Computed values

## orthorhombic ScInN2 (#26)
HSE06 results
mean atomic volume: 15 Å3/atom

## trigonal Mn2Ga2Se5 (#164)
r2SCAN+rVV10 results
mean atomic volume: 23 Å3/atom

## monoclinic La5Te5S2 (#12)
r2SCAN+rVV10 results
mean atomic volume: 33 Å3/atom

## anglesite (plumbous sulfate) (#62)
r2SCAN+rVV10 results
mean atomic volume: 13 Å3/atom